DFT results

monoclinic HfO2 (P21/c), Ti on Hf's site, charge +1, spin 1/2, about C1 symmetry | r2SCAN on HSE06 geometries | spin population summed over all Hf atoms: -0.04 electrons | spin population summed over all O atoms: 1.07 electrons | spin population summed over all Ti atoms: -0.03 electrons